## amorphous In-Zn-O with In:Zn = 5:1, O atom (neighbours In at 2.11 Å (which has 5 O), In at 2.13 Å (6 O), In at 2.30 Å (5 O), In at 2.38 Å (6 O); 1.7 Å from the defect) at an O vacancy (charge +2; the missing O was bonded to 3 In; nearest metals In at 2.0 Å, In at 2.3 Å, In at 2.7 Å, In at 3.2 Å and In at 3.3 Å)
r2SCAN with half a core hole results
remark: such values missed their lab check; a learned potential made the glass
O K-edge onset energy relative to that of the same atom in the defect-free cell: -0.11 eV
shift of the intensity-weighted mean energy of the O K-edge absorption vs. the same atom with the defect absent: -0.86 eV

## amorphous InGaZnO4 cooled from the melt at 3 K/ps, O atom (of a hydroxyl; neighbours Ga at 1.84 Å (which has 4 O), In at 2.12 Å (5 O); H at 1.004 Å; 1.0 Å from the defect) at interstitial H (charge +1; as a hydroxyl; nearest metals Ga at 2.4 Å, In at 2.6 Å, Zn at 2.7 Å, Zn at 2.7 Å and Ga at 2.9 Å)
LAK with a full core hole on r2SCAN geometries results
remark: such values missed their lab check; a learned potential made the glass
O K-edge onset energy relative to that of the same atom in the defect-free cell: 2.86 eV
shift of the intensity-weighted mean energy of the O K-edge absorption vs. the same atom with the defect absent: 1.32 eV